DFT results

CoZn2Ga2 in Pn-3m by r²SCAN → heat of formation -0.07 eV/atom
TiIr3Te6 in #163 by r²SCAN → heat of formation -0.44 eV/atom
SrPdF4 in #140 by r²SCAN → heat of formation -2.84 eV/atom
Li4NbO2F3 in #194 by r2SCAN+rVV10 → heat of formation -2.98 eV/atom
TiMnFe4Si2 in P4/mmm by GGA-PBE → heat of formation -0.50 eV/atom
NaH2SO4(HSO4) in #1 by r2SCAN+rVV10 → heat of formation -1.43 eV/atom
BaU2O7 in #141 by r²SCAN → heat of formation -3.38 eV/atom; vs experiment: formation enthalpy = -3237.2 kJ/mol (298.15 K, solution calorimetry)
Sr4CuO5 in #63 by r²SCAN → heat of formation -2.55 eV/atom
Nb8MoSe in #12 by r2SCAN+rVV10 → heat of formation -0.15 eV/atom
SrAlPbH in #156 by r2SCANh → heat of formation -0.49 eV/atom
Na2ThGe2O7 in #15 by r²SCAN → heat of formation -2.43 eV/atom
TlSe-type TlInSe2 by HSE → heat of formation -0.62 eV/atom
AcCuS2 in #14 by r²SCAN → heat of formation -1.69 eV/atom
Sr4Fe2Ga2O11 in #69 by r2SCAN+U → heat of formation -2.39 eV/atom
CeSn4As5 in #166 by r²SCAN → heat of formation -0.36 eV/atom
LiAsTeS in #1 by r2SCAN+D4 → heat of formation -0.58 eV/atom